{"compound": "Au4BiIn4Sn3", "space_group": "Pm", "method": "PET-MAD-S 1.6 (machine-learned potential)", "formation energy from the elements [eV per atom]": -0.14}
{"compound": "IrP2", "space_group": "P21/c", "method": "PBEsol", "formation energy from the elements [eV per atom]": -0.79}
{"compound": "BaS3", "space_group": "Aea2", "method": "r²SCAN+D4", "formation energy from the elements [eV per atom]": -1.35}
{"compound": "Zr3PdPt3As4", "space_group": "Cm", "method": "r2SCAN", "formation energy from the elements [eV per atom]": -0.91}
{"compound": "Zn2SiF8", "space_group": "C2/m", "method": "r²SCAN+D3(BJ)", "formation energy from the elements [eV per atom]": -2.91}
{"compound": "In3Sr4Zn", "space_group": "P4/mmm", "method": "r²SCAN+D4", "remark": "doubtful: it includes the strain energy of another functional's geometry", "formation energy from the elements [eV per atom]": -0.43}
{"compound": "Co2GaNb2Sb", "space_group": "I-42d", "method": "PBEsol", "formation energy from the elements [eV per atom]": -0.44}
{"compound": "Cs2S4SrZn2", "space_group": "C2/m", "method": "optB88-vdW", "remark": "doubtful: it includes the strain energy of another functional's geometry", "formation energy from the elements [eV per atom]": -1.45}
{"compound": "Rh3Cu4", "space_group": "I4/mmm", "method": "r²SCAN+SOC", "formation energy from the elements [eV per atom]": 0.05}
{"compound": "Ba3O9W2", "space_group": "R-3c", "method": "r²SCAN+D3(BJ)-ATM", "remark": "doubtful: it includes the strain energy of another functional's geometry", "formation energy from the elements [eV per atom]": -2.95}
{"compound": "B2MoNi", "space_group": "P21/m", "method": "OFR2", "remark": "doubtful: it includes the strain energy of another functional's geometry", "formation energy from the elements [eV per atom]": -0.37}
{"compound": "HfNb2Ir9", "space_group": "P-3m1", "method": "revTPSS", "remark": "doubtful: it includes the strain energy of another functional's geometry", "formation energy from the elements [eV per atom]": -0.67}
{"compound": "Cl4GaNa", "space_group": "P212121", "method": "TM", "remark": "doubtful: it includes the strain energy of another functional's geometry", "formation energy from the elements [eV per atom]": -1.50}
{"compound": "NiPtSi2", "space_group": "Pmn21", "method": "PBEsol", "formation energy from the elements [eV per atom]": -0.65}
{"compound": "Pt5Sn", "space_group": "Cmmm", "method": "r2SCAN", "formation energy from the elements [eV per atom]": -0.23}
{"compound": "Cs2GeI4", "space_group": "I4/mmm", "method": "PBEsol", "formation energy from the elements [eV per atom]": -1.24}
{"compound": "NbRhZr2", "space_group": "P4/mmm", "method": "PBEsol", "formation energy from the elements [eV per atom]": -0.39}
{"compound": "Br3KSr", "space_group": "Cmcm", "method": "vdW-DF-C09", "remark": "doubtful: it includes the strain energy of another functional's geometry", "formation energy from the elements [eV per atom]": -2.38}
{"compound": "Ag5AuY6", "space_group": "P2/m", "method": "r2SCAN", "formation energy from the elements [eV per atom]": -0.45}
{"compound": "Ag2Ba2Se5Th", "space_group": "C2/m", "method": "r2SCAN", "formation energy from the elements [eV per atom]": -1.66}
{"compound": "PdNi5Te4Se4", "space_group": "Imm2", "method": "PBEsol", "formation energy from the elements [eV per atom]": -0.28}
{"compound": "Hf3Ni2Si4Ti", "space_group": "Amm2", "method": "SCAN", "remark": "doubtful: it includes the strain energy of another functional's geometry", "formation energy from the elements [eV per atom]": -0.77}
{"compound": "FH4Na5", "space_group": "C2/m", "method": "HSE06", "formation energy from the elements [eV per atom]": -0.74}
{"compound": "Cu2NiSn4", "space_group": "R-3m", "method": "HSE06", "remark": "doubtful: it includes the strain energy of another functional's geometry", "formation energy from the elements [eV per atom]": -0.04}